{"formula": "ZnBi2F12 (zinc bismuth fluoride)", "case": "O replacing F (O_{F}) (site 2 of 6) in a sheet, 2.78% O doping", "xc": "r2SCAN", "conduction band minimum below the vacuum level [eV]": 8.21}
{"formula": "ordered Zr0.5Ti0.5B2(11-20)", "sg": "P6/mmm, no. 191", "case": "t_film = 9.3 Å", "xc": "HSE06", "work function Φ [eV]": 4.20}
{"formula": "MgVCo2", "sg": "P4/mmm", "case": "(110) surface, 4.0 Å film", "xc": "PBEsol+DMFT", "calculated bandgap energy [eV]": 0.00}
{"formula": "Ta2W3", "sg": "R-3m", "case": "(11-20) surface, 9.0 Å film", "xc": "HSE06", "work function Φ [eV]": 4.83}